| compound | symmetry | method | remark | top optical phonon [cm⁻¹] |
|---|---|---|---|---|
| Zr4ZnMgO10 | Amm2, #38 | rigid-ion Morse (force field) | without LO-TO splitting | 901 |
| Pt3Co3Fe2 | P-4m2, #115 | SevenNet-l3i5 (machine-learned potential) | without LO-TO splitting | 280 |